formula, space group, case, method, remark, result
amorphous Ga2O3, -, "H atom (neighbours Ga at 1.54 Å (which has 3 O), Ga at 1.93 Å (4 O); nearest O at 2.38 and 2.50 Å) at an O vacancy holding one H (charge 0; as H on metal; the missing O was bonded to 3 Ga; nearest metals Ga at 1.4 Å, Ga at 1.8 Å, Ga at 2.6 Å, Ga at 3.4 Å and Ga at 3.5 Å)", r2SCAN meta-GGA, not checked against measurements; a learned potential made the glass; this form is never the stable one in HSE06, isotropic part of the ¹H hyperfine tensor 2.8 MHz; A_min(¹H) (hyperfine principal value of smallest magnitude) 1.2 MHz; intermediate-magnitude principal value of the ¹H hyperfine tensor 1.6 MHz; largest-magnitude principal value of the ¹H hyperfine tensor 5.5 MHz
ligand-exchange equilibrium [NbO(OH)4(H2O)]⁻ + HF ⇌ [NbOF(OH)3(H2O)]⁻ + H2O in water, -, -, r2SCAN-D4/SMD//B3LYP-D4 with no outer waters, "not checked against measurements, and ωB97M-V/SMD's mean absolute error on binding constants is 8.1 log units", log Keq at 25 °C 12.0
gas-phase reaction PH2(tBu) + H2O → PH2(OH) + isobutane, -, -, transition-state theory on CCSD(T)//PBE0-D3(BJ), not checked against measurements; the barrier from the reactants' complex may be much higher, log10 of the effective first-order rate constant in s⁻¹ for 100 Pa of coreactant at 200 °C -31.3; log10 of the effective first-order rate constant in s⁻¹ for 100 Pa of coreactant at 300 °C -25.4; log10 of the effective first-order rate constant in s⁻¹ for 100 Pa of coreactant at 400 °C -21.2
BaBi3, No. 221, structure optimized with r2SCAN, DFT (PBEsol), "without dispersion, so weakly bound layers or chains may lie too far apart; the lattice has imaginary phonons at 295 K in one or more functionals", ρ₀λ product (constant mean free path approximation) 13.6 ×10⁻¹⁶ Ω m²
brookite TiO2 with 1 Al for Ti and 1 Cl for O in 8 formula units, -, "lowest-energy config. found, stress σ = 0, s.g. P1", HSE06 on r2SCAN+rVV10 geometries, not checked against measurements; the brookite cell's phonons weren't tested, theoretical band gap Eg 3.8 eV
tetragonal (P42/nmc) ZrO2, -, "clamped to the polar phase's (111) plane at -2% biaxial strain, in its own lowest orientation", r2SCAN+rVV10, -, "cell volume normalised by the number of cation sites 33.32 Å3; in-plane film stress, averaged over the two in-plane directions (tensile > 0) -3.6 GPa"
CH4 adsorbed on amorphous HfO2 with 6.7 OH per nm², -, "coverage 0.84 per nm², intact", RPA@PBEsol//r2SCAN+rVV10, "not checked against measurements; one small patch, and a learned potential made the glass", adsorption energy E_ads (negative = exothermic) -0.19 eV
β-silicon nitride, -, "interstitial Ti atom, charge 0, spin 1, about Ci symmetry, nucleus: Si with 4 N at 1.72 to 1.75 Å, 2.8 Å from the atom with the most spin, mean of 2 alike", PBEsol on HSE06 geometries, this charge is never the stable one, ∫(ρ↑ − ρ↓) dV over the atom's Voronoi cell 0.031 electrons
monoclinic polymorph of Hf0.5Zr0.5O2 (space group P21/c), -, "polar-phase (001) in-plane lattice, ε∥ = +2%, this phase in its lowest-energy epitaxial orientation, single quasirandom Hf16Zr16O64 supercell", r2SCAN+rVV10, not checked against measurements, "average clamped static dielectric constant 18.4; static out-of-plane κ at fixed strain, long and twofold axes in the film plane 20.9; direction-averaged optical permittivity 4.71; lowest principal static dielectric constant at constant strain 15.4; middle principal static relative permittivity at fixed strain 18.7; largest principal static dielectric constant at fixed strain 21.0"
"Mo3Si film grown by thermal ALD from successive MoF6, SiH4 and H2 exposures, in that order, on Si-terminated Mo3Si(110)", -, "doses: 10 Pa for 2 s then 100 Pa for 10 s then 100 Pa for 10 s, with 5 s purges", a mean-field microkinetic model on rev-vdW-DF2 (worse than guessing on published processes), "this model missed its lab check; some by-products' volatility is assumed; saturation is unsure, as dense layers rebuild the surface; self-limited growth, off the film's composition; the amount may depend on the film's assumed reach", net areal density of Mo atoms added per cycle at 200 °C 15 atoms/nm²; net areal density of Si atoms added per cycle at 200 °C 30 atoms/nm²; net areal density of Mo atoms added per cycle at 300 °C 15 atoms/nm²; net areal density of Si atoms added per cycle at 300 °C 30 atoms/nm²; net areal density of Mo atoms added per cycle at 400 °C 17 atoms/nm²; net areal density of Si atoms added per cycle at 400 °C 34 atoms/nm²
the reaction MoO2Cl* → MoO2* + Cl* on Si-terminated Mo5Si3(110), -, -, optB88-vdW//rev-vdW-DF2, the same calculation in rev-vdW-DF2 missed its lab check; the saddle is mainly another motion than the bond's breaking, activation energy from the adsorbed reactant 0.68 eV
decomposition of surface-bound BH2I to surface-bound BH2 and iodine adatom on Mo(321), -, -, optB88-vdW//rev-vdW-DF2, not checked against measurements, reaction energy at infinite separation of the adsorbed species -1.34 eV
Si at the Σ5 [001] symmetric tilt grain boundary with (310) boundary plane in fcc Ir, -, "interstitial segregant, 1.07 atoms/nm² of boundary", r2SCAN meta-GGA, -, "nearest-neighbor Si-Ir distance (shortest) 2.34 Å; net Bader charge of the Si solute atom 1.74 e; Δδn (normal expansion, relative to clean GB) 0.09 Å"
gas-phase dissociative ionization e⁻ + HfCp2Br → HfCpBr + Cp⁺ + 2 e⁻, -, -, ωB97M-V//ωB97X-D3(BJ), not checked against measurements; a ground state's spin is unsure; spin-contaminated, minimum energy thermochemically required for the reaction at 0 K 12.88 eV
an extra Ru atom in amorphous Al2SiO5, -, "charge +1, Fermi level at mid-gap, mean over cells' lowest sites", DD-PBE0 on r2SCAN geometries, not checked against measurements; a learned potential made the glass, solution energy with a gas-phase Ru atom as reference -2.52 eV
Ti-site Si at the (113) twin boundary in the C54 phase of TiSi2, -, "one antisite atom per 0.72 nm², with a the shortest axis and c the longest", RPBE, not checked against measurements; the antisite atom relaxes over 1 Å off that site, impurity segregation energy at the most favourable site with respect to a substitutional lattice site in bulk TiSi2 (negative = exothermic) -2.10 eV